Computed values

Calculations on orthorhombic Al3 As2 Sb1 (Imm2) with DFT-PBEsol yield a modulus of rigidity (Hill average) of 35.24 GPa, an aggregate Young's modulus Y (VRH) of 89.55 GPa, a Hill-averaged Poisson ratio of 0.271, a HV (empirical estimate) of 5.322 GPa and a polycrystalline longitudinal elastic wave velocity vl of 5.348 km s⁻¹.
Calculations on cubic Li1 Mg2 Pt1 (Fm-3m) with PET-OMAD-S (machine-learned potential) yield a modulus of rigidity (Hill average) of 34.59 GPa, an aggregate Young's modulus Y (VRH) of 89.40 GPa, an elastic stiffness coefficient c11 of 95.45 GPa, an elastic stiffness coefficient c12 of 59.89 GPa, an elastic stiffness coefficient c44 of 53.89 GPa and a Hill-averaged Poisson ratio of 0.292.
Calculations on orthorhombic Cd2 Se2 Sn1 Te1 (Immm) with MACE-MPA-0 (machine-learned potential) yield a modulus of rigidity (Hill average) of 20.76 GPa, an aggregate Young's modulus Y (VRH) of 54.14 GPa, a Hill-averaged Poisson ratio of 0.304, a polycrystalline longitudinal elastic wave velocity vl of 3.361 km s⁻¹, a polycrystalline shear wave velocity of 1.784 km s⁻¹ and a Debye characteristic temperature from elastic data of 198.6 K.
Calculations on tetragonal Al1 Cu1 Mn1 Zn1 (P4mm) with PET-OMat-S (machine-learned potential) yield a modulus of rigidity (Hill average) of 56.59 GPa, an aggregate Young's modulus Y (VRH) of 146.1 GPa, an elastic stiffness coefficient c11 of 196.5 GPa, an elastic stiffness coefficient c12 of 57.19 GPa, an elastic stiffness coefficient c13 of 103.0 GPa and an elastic stiffness coefficient c33 of 133.0 GPa.
Calculations on orthorhombic Co1 Fe1 Ni2 (Pmm2) with MEAM (force field) yield a modulus of rigidity (Hill average) of 92.11 GPa and an aggregate Young's modulus Y (VRH) of 239.3 GPa.
With GFN1-xTB (tight binding), we obtain for tetragonal Si7 Sn1 (I-42m) (on the lattice of GeSi7) a modulus of rigidity (Hill average) of 40.75 GPa, an aggregate Young's modulus Y (VRH) of 107.6 GPa, an elastic stiffness coefficient c11 of 138.8 GPa, an elastic stiffness coefficient c12 of 80.46 GPa, an elastic stiffness coefficient c13 of 80.48 GPa and an elastic stiffness coefficient c33 of 139.2 GPa.
Calculations on cubic Ca3 F3 P1 (Pm-3m) with SevenNet-0 (machine-learned potential) yield a modulus of rigidity (Hill average) of 31.29 GPa, an aggregate Young's modulus Y (VRH) of 79.25 GPa, an elastic stiffness coefficient c11 of 114.0 GPa, an elastic stiffness coefficient c12 of 27.83 GPa, an elastic stiffness coefficient c44 of 25.20 GPa and a Hill-averaged Poisson ratio of 0.267.
Calculations on orthorhombic Ga1 In3 P4 (Amm2) (on the lattice of In3GaAs4) with PET-OMat-S (machine-learned potential) yield a modulus of rigidity (Hill average) of 30.20 GPa, an aggregate Young's modulus Y (VRH) of 68.79 GPa, a Hill-averaged Poisson ratio of 0.139, a polycrystalline longitudinal elastic wave velocity vl of 4.263 km s⁻¹, a polycrystalline shear wave velocity of 2.760 km s⁻¹ and a Debye characteristic temperature from elastic data of 296.3 K.
Calculations on Mo (Fm-3m) with EAM (force field) (remark: doubtful: the cell is unstable against strain in DFT) yield a modulus of rigidity (Hill average) of 53.40 GPa, an aggregate Young's modulus Y (VRH) of 141.4 GPa, an elastic stiffness coefficient c11 of 174.8 GPa, an elastic stiffness coefficient c12 of 113.8 GPa, an elastic stiffness coefficient c44 of 77.70 GPa and a Hill-averaged Poisson ratio of 0.324. Measurements on Mo (Im-3m) find a Young's modulus of 331 GPa (298 K). Measurements on Mo (bcc, Im-3m) find a shear modulus of 125.6 GPa (polycrystal, 298 K) and a Poisson's ratio of 0.293.
With DFT-PBEsol, we obtain for zinc-blende BeSe a modulus of rigidity (Hill average) of 53.68 GPa, an aggregate Young's modulus Y (VRH) of 131.4 GPa, an elastic stiffness coefficient c11 of 130.9 GPa, an elastic stiffness coefficient c12 of 53.79 GPa and an elastic stiffness coefficient c44 of 66.97 GPa.
Calculations on trigonal Al1 Ga1 Sb2 (P3m1) with DFT-PBE yield a modulus of rigidity (Hill average) of 28.05 GPa, an aggregate Young's modulus Y (VRH) of 69.88 GPa, an elastic stiffness coefficient c11 of 87.63 GPa, an elastic stiffness coefficient c12 of 29.02 GPa and an elastic stiffness coefficient c13 of 19.52 GPa.
Calculations on orthorhombic O8 Si3 Sn1 (Imm2) with SevenNet-l3i5 (machine-learned potential) yield a modulus of rigidity (Hill average) of 139.5 GPa, an aggregate Young's modulus Y (VRH) of 350.4 GPa, a highest zone-center phonon frequency of the computed cell of 923.4 1/cm and an E − E(Cmmm ordering) of 8.399 meV atom⁻¹.